Simulation summary

Q: What does DFT-HSE06 give for Ir-site Au (Au_Ir) in MgIrZn [Imma, #74] (8.33% Au substitution)?
A: The density of states N(E) averaged over approximately E_F ± 0.4 eV is 0.343 states/eV per atom.

Task: estimate the DFT-r2SCAN result for PtPd₂Ni₅ [Pmm2, #25].
Answer: density of states N(E) averaged over approximately E_F ± 0.4 eV 1.130 states/eV per atom, spin polarization around the Fermi energy -72.17 % and max. atomic spin moment m_s 0.931 μ_B

Q: What does DFT-PBEsol give for Sb-site As (As_Sb) in Hf₅Ga₂Sb [Fmmm, #69] (1-in-4 replacement)?
A: The density of states N(E) averaged over approximately E_F ± 0.4 eV is 0.956 states/eV per atom.

Q: What does AM05 give for Sc substituting for Au in Au [Fm-3m] (1 in 27)?
A: The density of states N(E) averaged over approximately E_F ± 0.4 eV is 0.343 states/eV per atom.

Task: estimate the TM result for Au-site Ga (Ga_Au) in CuAuSn [I4/mmm, #139] (1-in-10 replacement).
Answer: density of states N(E) averaged over approximately E_F ± 0.4 eV 0.316 states/eV per atom

Q: What does DFT-HSE06 give for Cu-site Li (Li_Cu) (next to 4 Al and 4 Cu) in β1-Cu₃Al (4.17% Li substitution)?
A: The density of states N(E) averaged over approximately E_F ± 0.4 eV is 0.229 states/eV per atom.

Q: What does HISS give for Sr₂AuZn₄Sn₃ [C222, #21]?
A: The density of states N(E) averaged over approximately E_F ± 0.4 eV is 0.252 states/eV per atom.

Q: What does DFT-PBEsol give for Au substituting for Ir in Sr2CaLaIr [P4/mmm] (1 in 6)?
A: The density of states N(E) averaged over approximately E_F ± 0.4 eV is 0.830 states/eV per atom.

Task: estimate the HSEsol result for Ni8In2Bi [P4/mmm].
Answer: density of states N(E) averaged over approximately E_F ± 0.4 eV 0.546 states/eV per atom

Task: estimate the DFT-HSE06 result for Ir₁₃AuRh₂ [C2, #5] (dopants on mutually distant sites).
Answer: density of states N(E) averaged over approximately E_F ± 0.4 eV 0.686 states/eV per atom

Q: What does vdW-DF3-opt2 give for Au-site Pd (Pd_Au) (site 1 of 2) in Sr₄Au₃Bi [I4/mmm, #139] (1-in-15 replacement)?
A: The density of states N(E) averaged over approximately E_F ± 0.4 eV is 0.489 states/eV per atom.

Q: What does DFT-PBEsol give for Al-site Sn (Sn_Al) in La₃Al₂O₇ [I4/mmm, #139] (1-in-8 replacement)?
A: The density of states N(E) averaged over approximately E_F ± 0.4 eV is 0.169 states/eV per atom.

Task: estimate the AM05 result for VRh₂Ga [P4/mmm, #123].
Answer: density of states N(E) averaged over approximately E_F ± 0.4 eV 0.677 states/eV per atom

Task: estimate the DFT-PBEsol result for SrPt₂GaAl [I4̄m2, #119].
Answer: density of states N(E) averaged over approximately E_F ± 0.4 eV 0.460 states/eV per atom

Task: estimate the WC result for a neutral vanadium vacancy defect (Va_V) in TiV₂ [Fd3̄m, #227] (24-atom supercell).
Answer: density of states N(E) averaged over approximately E_F ± 0.4 eV 1.606 states/eV per atom

Q: What does DFT-HSE06 give for Si-site Au (Au_Si) in ZrNi₂Si₂ [I4/mmm, #139] (1-in-10 replacement)?
A: The density of states N(E) averaged over approximately E_F ± 0.4 eV is 0.436 states/eV per atom.

Q: What does r²SCAN+SOC give for Al-site Nb (Nb_Al) in cubic titanium trialuminide (1-in-24 replacement)?
A: The density of states N(E) averaged over approximately E_F ± 0.4 eV is 0.480 states/eV per atom.

Task: estimate the GFN1-xTB (tight binding) result for ZrSnPt₃Se₁₀ [P3m1, #156] (remark: doubtful: it relaxed to a cell whose proportions differ from the given one's by over 8%).
Answer: density of states N(E) averaged over approximately E_F ± 0.4 eV 0.541 states/eV per atom

Q: What does TM give for Al-site Pb (Pb_Al) (site 1 of 3) in AgAl₅ [P3̄m1, #164] (1-in-20 replacement)?
A: The density of states N(E) averaged over approximately E_F ± 0.4 eV is 0.387 states/eV per atom.

Q: What does DFT-HSE06 give for Nb substituting for Ta in ZrTiTa2Si8 [C2] (1 in 6)?
A: The density of states N(E) averaged over approximately E_F ± 0.4 eV is 0.337 states/eV per atom.

Task: estimate the GFN1-xTB (tight binding) result for Si-site P (P_Si) (site 5 of 7) in ordered Ge₀.₀₆₂₅Si₀.₉₃₇₅ [R3, #146] (1-in-30 replacement).
Answer: density of states N(E) averaged over approximately E_F ± 0.4 eV 0.245 states/eV per atom

Task: estimate the HSE12s result for Sn-site Bi (Bi_Sn) in Pd₃Sn₂S₂ [I2₁3, #199] (1-in-8 replacement).
Answer: density of states N(E) averaged over approximately E_F ± 0.4 eV 0.260 states/eV per atom

Q: What does DFT-HSE06 give for a neutral vanadium vacancy defect (Va_V) (next to 13 V and 1 Zn) in V₈Zn [I4/mmm, #139] (27-atom supercell)?
A: The density of states N(E) averaged over approximately E_F ± 0.4 eV is 0.834 states/eV per atom.

Task: estimate the DFT-r2SCAN result for LaCoGa₆ [P4/mmm, #123].
Answer: density of states N(E) averaged over approximately E_F ± 0.4 eV 0.395 states/eV per atom

Q: What does BEEF-vdW give for NiPtBi2 [P-3m1]?
A: The density of states N(E) averaged over approximately E_F ± 0.4 eV is 0.560 states/eV per atom.

Task: estimate the r²SCAN+SOC result for Mg-site Au (Au_Mg) (4-fold site) in β′-Mg₉Si₅ (1-in-18 replacement).
Answer: density of states N(E) averaged over approximately E_F ± 0.4 eV 0.209 states/eV per atom

Q: What does HISS give for a neutral W vacancy defect (v_W) in WRuNi₂ [P4/mmm, #123] (32-atom supercell)?
A: The density of states N(E) averaged over approximately E_F ± 0.4 eV is 0.433 states/eV per atom.

Q: What does MS-PBEl give for Cd₄Au₄In₃Sn [P4̄3m, #215]?
A: The density of states N(E) averaged over approximately E_F ± 0.4 eV is 0.334 states/eV per atom.

Q: What does DFT-r2SCAN give for a neutral Pd vacancy defect (v_Pd) in BaPtPd₂ [C2/m, #12] (36-atom supercell)?
A: The density of states N(E) averaged over approximately E_F ± 0.4 eV is 0.612 states/eV per atom.

Q: What does DFT-PBEsol give for padmaite (PdBiSe)?
A: The density of states N(E) averaged over approximately E_F ± 0.4 eV is 0.414 states/eV per atom.

Task: estimate the optB88-vdW result for Ba substituting for Sr in Sr2Au4AlSn3 [P-4m2] (1 in 6).
Answer: density of states N(E) averaged over approximately E_F ± 0.4 eV 0.421 states/eV per atom

Task: estimate the DFT-r2SCAN result for a neutral Li vacancy in LiSr2RuO6 [Fm-3m] (40-atom cell).
Answer: density of states N(E) averaged over approximately E_F ± 0.4 eV 0.441 states/eV per atom